First-principles data

Within r²SCAN, Ti2Pd2InSb (I-42d, no. 122) (at 600 K) is found to have a percentage ratio of third-order to harmonic forces under classical thermal sampling of 23, a percentage of the inverse lifetime of heat-carrying phonons due to four-phonon collisions of 9 and a coherence contribution to lattice thermal conductivity in percent of 4.